{"compound": "amorphous In-Ga-Zn oxide (In:Ga:Zn = 2:3:1)", "system": "O atom (neighbours Ga at 1.87 Å (which has 4 O), Ga at 1.88 Å (4 O), In at 2.09 Å (4 O); 3.1 Å from the defect) at an O vacancy holding one H (charge +1; as H on metal; the missing O was bonded to 2 In and 2 Ga; nearest metals Ga at 1.9 Å, Ga at 2.4 Å, In at 2.4 Å, In at 2.8 Å and In at 3.4 Å)", "method": "r2SCAN ΔSCF", "remark": "not checked against measurements; a learned potential made the glass; without the cell's charged background, about 0.2 eV higher per unit of positive charge", "core-level O 1s binding-energy shift (relative to its element's mean in the defect-free film) [eV]": 0.45}